{"compound": "K4CrO4", "space_group": "P-1", "method": "r2SCAN+U", "enthalpy of formation [eV/atom]": -1.85}
{"compound": "Rh5Ga2Al", "space_group": "Pbam", "method": "DFT-r2SCAN", "enthalpy of formation [eV/atom]": -0.64}